Calculated properties

Calculations on Mo2 O7 Sr1 (space group P1) with r2SCAN yield an enthalpy of formation of -2.47 eV atom⁻¹.